Computed values

[ωB97M-V//ωB97X-D3(BJ)] electron ionization of gaseous Ni(CO)3(PF3) with neutral loss of Ni(CO)2(PF3) to leave CO⁺ and 2 free electrons (remark: not checked against measurements): thermodynamic threshold (T = 0 K) = 15.33 eV
[ωB97M-V//ωB97X-D3(BJ)] appearance of Cl⁺ from gaseous HfH2Cl2 under electron impact (co-products: HfH2Cl + 2 e⁻) (remark: not checked against measurements): thermodynamic threshold (T = 0 K) = 18.52 eV